DFT results

A V_Ge center in alpha-quartz germania [#152] was studied in r2SCAN meta-GGA (remark: v_Ge can rearrange into a lower defect), where its (0/2−) thermodynamic transition level above the valence band edge equals 2.54 eV.
The (010) surface of NaUP3O11 [P21/c] (ending in NaO over 2 O, from the bulk band edges) was studied in HSE06 hybrid DFT, where its ionisation energy equals 8.58 eV.